First-principles data

Task: estimate the DD-PBE0 on HSE06 geometries result for the hafnium–magnesium complex (Hf_Al–Mg_Al) in wurtzite AlN (P63mc) (charge -1, spin 1/2, about Cs symmetry, nucleus: N with 4 Al at 1.87 to 1.91 Å, 3.66 Å from the atom with the most spin, mean of 2 alike).
Answer: isotropic hyperfine parameter A_iso of ¹⁴N 15.2 MHz, axial part b of the ¹⁴N hyperfine interaction (A∥ = a_iso + 2b) 1.00 MHz, CQ(¹⁴N) -0.13 MHz and local spin population from Voronoi analysis 0.037 electrons

Q: What does B2GP-PLYP-D3(BJ)//ωB97X-D3(BJ) give for the gas-phase dissociative electron attachment e⁻ + CoCp(PF3) → CoCp⁻ + PF3 (remark: not checked against measurements; a structure keeps a stray imaginary mode)?
A: The thermochemical onset at 0 K is 1.24 eV.

Q: What does DFT-r2SCAN give for interstitial H near the interface of SiO2 on the polar faces of Al0.25Ga0.75N (3.4 Å into the Al0.25Ga0.75N from interface 1, the metal face, (0001), of Al0.25Ga0.75N against SiO2, bonded to 1 N at charge +1, bonded to 2 Al + 1 Ga at charge -1) (remark: one site in one model; a metastable level in HSE06; the H stays a proton, with its electrons on the stack's own atoms; its depth differs with its charge; the same calculation in HSE06 missed its lab check)?
A: The ε(+1/0) − E_VBM, Al0.25Ga0.75N is 2.84 eV and the ε(0/-1) − E_VBM, Al0.25Ga0.75N is 1.59 eV.

Task: estimate the optB88-vdW//rev-vdW-DF2 result for the dissociation of adsorbed Al(CH3)3 into adsorbed Al(CH3)2 and CH3 on the Al/Ir-terminated IrAl(110) surface bearing 2.9 CH2CHCH2 per nm² (periodic surface cell of 1.02 square nanometres) (remark: the same calculation in rev-vdW-DF2 missed its lab check on clean surfaces' barriers; no saddle, as the path falls straight to the products).
Answer: highest energy on the proposed pathway, referenced to products adsorbed on separate slabs 0.68 eV and E_max of the proposed path vs. gas-phase reactant -1.40 eV

Task: estimate the rev-vdW-DF2 result for the reaction Si3H8* → SiH3SiH2* + SiH3* on Si/Ti-terminated Ti5Si3(0001) (remark: not checked against measurements; the program warned about an electronic state).
Answer: reaction energy with each species adsorbed separately -2.12 eV

Task: estimate the DFT-HSE06 result for the H-decorated N vacancy close to the interface of Si3N4 on Si(001) (2.1 Å into the a-Si3N4 from interface 1) (remark: one site in one model; the defect moves or rebonds away from this site; this method missed its lab check).
Answer: A_iso(29Si) of the atom with the highest spin population, q = -1 -938.9 MHz

Task: estimate the HSE06 at r²SCAN's lattice result for the calcium–silicon complex (Ca_Y–Si_Y) in cubic Y2O3 (Ia-3) (charge +1, C1 symmetry, local vibrational mode: the 2nd highest of 4, mainly a stretch of O-Si) (remark: its lab check passed, but had no case like this).
Answer: harmonic vibrational frequency 789 cm^-1

Q: What does RPBE//rev-vdW-DF2 give for Ni(CO)4 on the Ni/Si-terminated (111) surface of NiSi at an initial I coverage of 4.3 atoms nm⁻² (periodic surface cell of 1.16 square nanometres) (remark: the same calculation in rev-vdW-DF2 missed its lab check on clean surfaces; an adsorbed state may be short-lived; it binds differently on the clean surface)?
A: The change in adsorption energy relative to the clean surface (positive = weaker binding) is -0.27 eV.